DFT results

Within r2SCAN meta-GGA, an O vacancy with 2 N in place of 2 O beside it near the interface of Al2SiO5 on GaN(0001) (interface 1, GaN (0001) (Ga face)/amorphous Al2SiO5, d = 0.8 Å into the Al2SiO5) (remark: one site in one model; a metastable level in HSE06; involves a charge at which two N have bonded as N2 or its anion; the defect moves or rebonds away from this site; includes a wider rearrangement of the stack; an unsure charge correction; the same calculation in HSE06 missed its lab check) is found to have a (+3/+2) charge transition level above the VBM of GaN of 1.85 eV.